First-principles data

When a single Cu adatom on Al(111) with 0.25 ML Zn substituted into the top layer is calculated with r2SCAN+rVV10 (remark: the added element's arrangement is assumed), the distance to the nearest Al atom (at its lowest site) is 2.31 Å, the height above the clean surface's outermost atom (at its lowest site) is 1.41 Å and the magnitude of its Hirshfeld spin moment (at its lowest site) is 0.00 μB.
We ran rev-vdW-DF2 on a single O adatom on clean RuAl(110) and found that its distance to the nearest Al atom (at the easiest hop's saddle) is 1.78 Å, its height above the clean surface's outermost atom (at the easiest hop's saddle) is 1.24 Å, its Bader charge (at the easiest hop's saddle) is -1.22 e and its magnitude of its Hirshfeld spin moment (at the easiest hop's saddle) is 0.00 μB.